First-principles data

oxygen vacancy (V_O) in the vicinity of the Al2O3/Al0.25Ga0.75N(0001) interface, a-Al2O3 on Ga-face Al0.25Ga0.75N(0001), interface 1, 1.1 Å into the a-Al2O3, 2 Al + 1 Ga neighbours by TASK (remark: one site in one model; a metastable level in HSE06; the same calculation in HSE06 missed its lab check) => Fermi level position above the Al0.25Ga0.75N VBM where the stable charge state changes between +1 and 0 2.09 eV
dissociation of adsorbed CH3CHCH into adsorbed CH3CCH and H on Ir(111) by RPBE//rev-vdW-DF2 (remark: not checked against measurements) => energy change of the surface reaction, each species adsorbed on its own -0.42 eV
W_5/θ-TaN(0001):NH (1 ML, on the next N sites), no chemical reaction with the support by DFT (PBEsol) (remark: the same calculation in r2SCAN+rVV10 missed its lab check; a larger cell may hold a lower, longer shape; rests on an intact structure that is metastable against reacting with the surface; an idealized termination) => energy of the heaped or upright form less the flat-lying form -5.49 eV
initially bare TiN(100) after substitution of 5.6 N per nm², each by 3 F, 0.71 nm² slab cell by r2SCAN+rVV10 (remark: a rebuilt layer, which a real surface needn't reach) => mean Bader charge before modification of surface Ti bonded to 1 F of the added atoms 1.78 e, mean net atomic charge (Bader) after modification, surface Ti with 1 added F neighbours 1.86 e, average initial length of the Ti–N back bonds left unbroken by the modification, for surface Ti atoms that bond to 1 added F 2.111 angstrom, mean d(Ti–N) of intact back bonds, post-modification, surface Ti with 1 added F 2.089 angstrom
bare Cu(111) surface, band of the antisymmetric deformation of CH3 bonded to C (2 modes per cell) at the reacting site after the step EtSH → SEt* + H* (EtSH dissociates at a bond to H), 0.9 nm² per periodic cell by DFT (PBEsol) (remark: such values missed their lab check in r2SCAN+rVV10; the product may have lower forms) => ω_harm (intensity-weighted mean) 1396 1/cm
monoclinic InGaZnO4 (space group #10), nearest-neighbor Ga_Zn–Zn_Ga pair, ordered cation arrangement, most stable geometry at each charge q by HSEsol (remark: not checked against measurements) => relaxation volume (charge state +1, electron reservoir at the VBM) 2.2 Å3, ΔV_rel (q = +1, EF = EC) 5.8 Å3
InP (space group F-43m) doped with 3.1×10²⁰ cm⁻³ C occupying 1.56% of the P sublattice, neutral dopants in a periodic supercell, lattice constants fixed at the undoped r2SCAN+rVV10 values, without SOC by TASK on r2SCAN geometries (remark: the same calculation in HSE06 missed its lab check) => calculated ΔEg (undoped host, same hole density, jellium background) 0.007 eV, blue shift of the absorption edge of the undoped host at the same hole concentration in jellium 0.220 eV, hole optical mass in the jellium-doped pure host at equal carrier density 0.488 m_e, unscreened plasma energy of the undoped host at the same hole concentration with a jellium background 0.931 eV
V_O+2H complex in a-InGaZnO (In:Ga:Zn = 2:3:1), mean across sites by hybrid DFT (HSE06) (remark: a learned potential made the glass; not checked against measurements; in r2SCAN it would probably ionise first at some sites; a larger cell would probably lower r2SCAN's barrier at some sites) => minimum elementary-step reaction barrier from two metal-coordinated H to H2 (defect charge 0) 1.43 eV
EtCOOH adsorbed on Si0.5Ge0.5(100)-(2×1), with one H on each dimer atom, coverage 0.82 per nm², reacted: C3H7O2 (with H from the surface, on Si) by r2SCAN+rVV10 (remark: not checked against measurements; one random arrangement of the alloy; other products may be lower) => reaction energy for chemisorption from the gas, with reaction at the surface (negative = exothermic) -1.16 eV
α-Al2O3 (space group R-3c), C on Al's site next to Ge on Al's site, charge +2, atom: C with 3 O at 1.30 Å, part of the defect by PBEsol ΔSCF on r2SCAN geometries (remark: such values missed their lab check; less sure, as charge may have moved towards the hole) => C 1s core-level binding energy shift relative to substitutional C on the Al site in charge state +1 0.33 eV
the reaction C2* → 2 C* on Ru(10-11) by harmonic transition-state theory on RPBE//rev-vdW-DF2 => log10 of the forward rate coefficient in s⁻¹ at 200 °C 6.5, log10 of the forward rate coefficient in s⁻¹ at 300 °C 7.7, log10 of the forward rate coefficient in s⁻¹ at 400 °C 8.5, log₁₀(k_−1/s⁻¹), reverse step, per site with θ = 1 for each reacting adsorbate, T = 300 °C -5.4
diamond cubic Si (space group Fd-3m), Al on Si's site next to Pt on Si's site, charge 0, spin 1/2, about C1 symmetry, nucleus: Pt with 3 Si at 2.34 to 2.35 Å and 1 Al at 2.44 Å, part of the defect, 2.35 Å from the atom with the most spin by DD-PBE0 on HSE06 geometries (remark: transition-metal guests' couplings missed their lab check; the orbital term is left out, and may be large) => ¹⁹⁵Pt dipolar hyperfine constant A_dip (A∥ = A_iso + 2A_dip) 234 MHz